| Formula | Symmetry | Case | Functional | Remark | Result |
|---|---|---|---|---|---|
| aluminum nitride (AlN) | - | lithium atom occupying an aluminum lattice site, neutral defect with 2 unpaired electrons, concentration 1 × 10²⁰ cm⁻³ | r2SCAN + T-matrix and Boltzmann transport | this method missed its lab check; leaves out scattering by the defect's spin or reorientation; the change in the bonds probably reaches beyond the atoms calculated; rough, as its electronic state depends on the k-points | average phonon-defect relaxation rate 1/τ at 2 THz, force-constant change only 1.5 ns⁻¹; average phonon-defect relaxation rate 1/τ at 3 THz, force-constant change only 8.7 ns⁻¹; average phonon-defect relaxation rate 1/τ at 4 THz, force-constant change only 83 ns⁻¹; average phonon-defect relaxation rate 1/τ at 6 THz, force-constant change only 190 ns⁻¹; average phonon-defect relaxation rate 1/τ at 8 THz, force-constant change only 170 ns⁻¹; average phonon-defect relaxation rate 1/τ at 12 THz, force-constant change only 140 ns⁻¹ |
| structurally rearranged OH-functionalized amorphous InGaZnO4 that has adsorbed 3.4 HF molecules per square nanometer | - | 1.16 nm² surface cell | r2SCAN+rVV10 | a rebuilt layer, which a real surface needn't reach; from a provisional projection; one patch of a glass that a learned potential made | average Zn-O back-bond ICOHP before surface modification (bonds that stay intact, surface Zn that receives 1 added F) -1.69 eV; average Zn-O back-bond ICOHP after surface modification (unbroken bonds, surface Zn with 1 added F) -1.68 eV |
| α-quartz silica | P3_221 | phosphorus atom occupying a silicon lattice site, charge +1, atom: Si with 4 O at 1.60 to 1.67 Å, 3.1 Å from the defect | PBEsol ΔSCF on r2SCAN geometries | such values missed their lab check; the frozen core may make Si's shifts 10 to 20% too large | ΔEB(Si 2p) relative to the perfect crystal 1.30 eV |
| germanium (Ge) | - | pair made of a substitutional nitrogen atom and a substitutional tin atom, at the measured lattice, charge -1, atom: Sn with 1 N at 2.14 Å and 3 Ge at 2.66 Å, part of the defect | r2SCAN meta-GGA | - | QTAIM atomic charge of Sn in the ground state 0.78 e |
| perovskite-structured BaZrO3 | - | (111) epilayer with -2% biaxial strain, sp. gr. P-1 | r2SCAN+rVV10 | not checked against measurements; its symmetry isn't settled | average Ba–ligand bond length 2.920 angstrom; minimum Ba bond distance d_min 2.805 angstrom; effective number of neighbours coordinating barium 11.5; Δr_max(Ba) from the ideal site 0.01 angstrom; average Zr–ligand bond length 2.085 angstrom; minimum Zr bond distance d_min 2.082 angstrom |
| reaction Ru(CH3C(O)CHC(CH2)O)(acac)2* → Ru(acac)2* + CH3C(O)CHC(CH2)O* on Ru(0001) precovered with 15.7 Si per nm² | - | 1.59 nm² cell, acac: acetylacetonate | rev-vdW-DF2 | the search may have missed a lower arrangement of the layer | Ru-O separation at the saddle point for the dissociating bond 2.75 angstrom; magnitude of the imaginary frequency at the transition state in the rigid-slab approximation 63 cm^-1; net Bader charge of the adsorbate at the transition state -4.43 e; zero-point vibrational energy correction to the forward reaction barrier -0.02 eV |
| the reaction CH3C(CH2)CH2* → CH3C(CH)CH2* + H* on N/Ti-terminated TiN(100) | - | - | rev-vdW-DF2 | not checked against measurements | ΔrE for separately adsorbed species 1.79 eV |
| freestanding (111)-oriented ZrO2 thin film 5 cation layers thick, cut from the ferroelectric orthorhombic Pca2_1 phase | - | polar axis c, positive face has 1 O swapped out for N and negative face gains an equal number of H⁺ per 46 Å² cell | one-shot HSE06 on r2SCAN+rVV10 orbitals and geometries | not checked against measurements; sensitive to the arrangement of H; the k-mesh can miss a band edge | surface ionization energy at the positive end of the polarization 7.32 eV; IP on the negative side of the polarization 6.91 eV; Eea (positively polarised face) 2.05 eV; electron affinity χ of the negatively poled surface 1.64 eV; calculated Eg (counting any surface states) 5.26 eV |
| the 180° domain wall on (010) in polar orthorhombic (Pca21) Hf0.500Zr0.500O2 | - | with the tetragonal pattern reversed and the polar layers in register, which is locally Pbca, one random arrangement of 168 sites | r2SCAN+rVV10 | not checked against measurements | DW energy -31 mJ/m²; mean barrier for the wall to move one step, held flat (with oxygen crossing the cation plane) 235 mJ/m² |
| the third transition state in the aqueous cleavage of the Si-O bond of Si(OH)3-OSi(OH)3 (a cluster model of SiO2) by HF with acetic acid | - | 3 further explicit waters, etchant at 1 mol/L, its parts already together, associative path; at this point: Si-O breaks | ωB97M-V/SMD//B3LYP-D4 | - | WBI of the Si–O bond to the leaving group 0.21; central Si atomic charge (IAO) 1.97 e; partial charge on the leaving oxygen from intrinsic atomic orbital analysis -0.87 e |
| Si(001)-(2×1) slab with the remaining surface sites passivated by hydrogen | - | band of the rock of GeH3 bonded to Ge (mixed with the rock of GeH3 bonded to Si; 2 modes per cell) at the reacting site after the step Ge2H6(g) → GeH3* + GeH3* (at neighbouring atoms of two dimers in one row (bare Si and bare Ge)), cell area 2.4 nm² | rev-vdW-DF2 | the product may have lower forms | intensity-weighted mean harmonic frequency 446 cm^-1 |
| isolated C⁰–Cr⁰ atom pair | - | lowest electronic state found, head-on collision, vs. center-of-mass energy | scalar-relativistic r2SCAN | not checked against measurements | distance of closest approach at 1000 eV 0.3306 angstrom; distance of closest approach at 3000 eV 0.2033 angstrom |
| CH3CH(CH3)N(ads) → CH3C(CH3)N(ads) + H(ads) on Al-terminated θ-phase CuAl2(001) | - | - | harmonic transition-state theory on rev-vdW-DF2 | this method missed its lab check on barriers | log10 kf(200 °C) in s⁻¹ 3.5; log10 kf(300 °C) in s⁻¹ 5.2; log10 kf(400 °C) in s⁻¹ 6.4; log10(k_rev/s⁻¹) at 300 °C, per site at unit coverages 11.4 |
| bare m-HfO2(-111) surface | - | F atom (bonded to Mo; F-Mo 1.84 Å) of intact adsorbed MoF6, adsorbate coverage of 0.76 per nm² | r2SCAN ΔSCF on r2SCAN+rVV10 geometries | its lab check passed, but had no case like this; at best metastable, as a reacted form is lower; less sure, as electrons probably drifted into a level that the hole pulls down | F 1s XPS peak position on a binding-energy scale zeroed at the adsorbate-free surface's vacuum level and calibrated with one measured line 690.32 eV |
| gaseous As(iPr)Cl2 | - | name: dichloro(isopropyl)arsine | ωB97M-V//ωB97X-D3(BJ) | - | As 4p contribution to the hole orbital after ionisation without geometry relaxation 36 %; Cl 3p contribution to the hole orbital after ionisation without geometry relaxation 28 %; C 2p contribution to the hole orbital after ionisation without geometry relaxation 21 %; As 4s contribution to the hole orbital after ionisation without geometry relaxation 9 %; H 1s contribution to the hole orbital after ionisation without geometry relaxation 5 %; hole-orbital RMS radius (vertical ionisation) 2.0 angstrom |
| a-Si3N4 surface bearing 4.3 NH2 groups and 4.3 NH groups per nm² | - | reaction N-H* + Hf(OiPr)4 → N-Hf(OiPr)3* + iPrOH (Hf(OiPr)4 = tetraisopropoxohafnium), 2.33 nm² supercell | r2SCAN+rVV10 | this method missed its lab check on barriers; its edge-sharing tetrahedra may be unusually reactive; one patch of a glass that a learned potential made; the slab has a lower form | Ea from the adsorbed state 0.91 eV; transition-state energy relative to the separated reactants -1.19 eV |